the reaction Al(CH3)3* → Al(CH3)2* + CH3* on Ru(10-15) precovered with 7.4 CH3 per nm², 1.35 nm² cell by RPBE//rev-vdW-DF2 (remark: a bond is so stretched that an adsorbate may be little more than its pieces; the layer rearranges into a higher form than its reference, and a lower one may exist; an adsorbed state may be short-lived; the reactant is unbound in this method, so this means little) => activation barrier from the adsorbed reactant 0.09 eV
the reaction MoO2Br2* → MoOBr2* + O* on Si-terminated tetragonal MoSi2(112) precovered with 16.9 Si per nm², 1.24 nm² cell by r2SCAN+rVV10//rev-vdW-DF2 (remark: the same calculation in rev-vdW-DF2 missed its lab check on clean surfaces' barriers; the surface itself rearranges; the layer rearranges into a lower form than its reference; the layer has a lower arrangement that the search missed; the barrier may be too high, as the path starts above the reactants' lowest state; counts from the reactant's rearranged layer; the top may be too high, as its layer is in a higher form than the reactant's) => activation barrier from the adsorbed reactant 0.64 eV
the reaction Hf(CH3)* → Hf* + CH3* on Si-terminated HfSi(210) (axes b < c < a) by optB88-vdW//rev-vdW-DF2 (remark: the same calculation in rev-vdW-DF2 missed its lab check) => activation barrier from the adsorbed reactant 1.37 eV
reaction Al(N(CH3)2)Cl2* → Al(N(CH3)2)Cl* + Cl* on Al/Cu-terminated η2-CuAl(001) (axes b < c < a) by rev-vdW-DF2 (remark: this method missed its lab check) => activation barrier from the adsorbed reactant 0.41 eV, energy of the transition state relative to the gas-phase reactant -2.24 eV
the reaction HCOOH* → HCOO* + H* on Ir(111) precovered with 1.9 (EtCp) per nm², 1.61 nm² cell by rev-vdW-DF2 (remark: this method missed its lab check on clean surfaces' barriers) => activation barrier from the adsorbed reactant 0.18 eV, reverse activation barrier from the separately adsorbed products 0.71 eV
dissociation of adsorbed BH2OC(CH3)(CHC(CH3)(O)) into acac* and BH2* on Mo(321), acac: acetylacetonate by optB88-vdW//rev-vdW-DF2 (remark: the same calculation in rev-vdW-DF2 missed its lab check; a lower, chelated state may have been missed) => activation barrier from the adsorbed reactant 0.43 eV
reaction Ti(cyclo[CCHCHCHCH])(Cp)* → Ti(Cp)* + cyclo[CCHCHCHCH]* on Si/Ti-terminated Ti5Si3(0001) by optB88-vdW//rev-vdW-DF2 (remark: the same calculation in rev-vdW-DF2 missed its lab check; the program warned about an electronic state; an adsorbate's ring lies on the surface, and has nearly left its metal; the path may rise further; only an estimate, as no saddle converged) => activation barrier from the adsorbed reactant 0.69 eV
the reaction SiH3Cl* → SiH3* + Cl* on Co/Si-terminated CoSi(100) precovered with 1.3 iPr-amd per nm², 1.56 nm² cell, iPr-amd: N,N'-diisopropylacetamidinate by RPBE//rev-vdW-DF2 (remark: it may split as it lands; the barrier may be too high, as the path starts above the reactants' lowest state) => activation barrier from the adsorbed reactant 0.70 eV
the reaction Rh(acac)(cod)* → Rh(CH3C(O)CHC(CH2)O)(cod)* + H* on Rh(111) precovered with 4.5 C2H5 per nm², 1.57 nm² cell, acac: acetylacetonate, cod: 1,5-cyclooctadiene by optB88-vdW//rev-vdW-DF2 (remark: the same calculation in rev-vdW-DF2 missed its lab check on clean surfaces' barriers) => activation barrier from the adsorbed reactant 1.12 eV, energy of the transition state relative to the gas-phase reactant 0.05 eV
dissociation of adsorbed MoP(PF3)4 into adsorbed Mo(PF3)4 and P on Mo/N-terminated β-Mo2N(001) by rev-vdW-DF2 (remark: this method missed its lab check; a pose with a barely broken bond is lower; only an estimate, as no saddle converged) => activation barrier from the adsorbed reactant 0.05 eV
surface reaction SiH3N(CH3)2* ⟶ SiH2N(CH3)2* + H* over Si-terminated MnP-type RhSi (011) (b < a < c) bearing 12.6 Si per nm² of precoverage, 1.58 nm² cell by RPBE//rev-vdW-DF2 (remark: the search may have missed a lower arrangement of the layer; the reactant is unbound in this method, so this means little) => activation barrier from the adsorbed reactant 0.47 eV
the reaction Cu(hfac)(cod)* → Cu(cod)* + hfac* on Al-terminated θ-CuAl2(001) precovered with 21.9 Cu per nm², 1.83 nm² cell, cod: 1,5-cyclooctadiene, hfac: hexafluoroacetylacetonate by optB88-vdW//rev-vdW-DF2 (remark: the same calculation in rev-vdW-DF2 missed its lab check on clean surfaces' barriers; the surface itself rearranges; the layer rearranges into a lower form than its reference; an adsorbed state may be short-lived; it may split as it lands; the saddle has no imaginary mode on a rigid slab; counts from the reactant's rearranged layer; the layer is metastable; an earlier saddle may be higher) => activation barrier from the adsorbed reactant 0.17 eV
Ti(CH3)Cl3* → Ti(CH3)Cl2* + Cl* on the Si/Ti-terminated C54-TiSi2(131) surface (lattice parameters a < b < c) by rev-vdW-DF2 (remark: this method missed its lab check; the barrier may be too low, as DFT didn't follow the whole path; it probably has a faster way to split) => activation barrier from the adsorbed reactant 0.18 eV, energy of the transition state relative to the gas-phase reactant -2.97 eV
transformation of surface-bound Ta(CH3O)2(NH2) into surface-bound Ta(CH3OH)(CH3O)(NH) on the nitrogen-terminated (10-11) face of epsilon-TaN by rev-vdW-DF2 (remark: this method missed its lab check) => activation barrier from the adsorbed reactant 1.34 eV
CH3–O bond-breaking step CH3O* → CH3* + O* on Al-terminated D023-ZrAl3(110) by optB88-vdW//rev-vdW-DF2 (remark: the same calculation in rev-vdW-DF2 missed its lab check) => activation barrier from the adsorbed reactant 1.27 eV
Si3H8* → SiH3SiHSiH3* + H* reaction on tmm-precovered (2.1 tmm/nm²) RuSi(110) of CsCl type with Ru/Si termination, 0.97 nm² cell, tmm: trimethylenemethane by r2SCAN+rVV10//rev-vdW-DF2 (remark: the same calculation in rev-vdW-DF2 missed its lab check on clean surfaces' barriers; an adsorbate has partly split; it may split as it lands; the barrier may be far too high, as the path may not begin at the reactant's lowest pose) => activation barrier from the adsorbed reactant 1.49 eV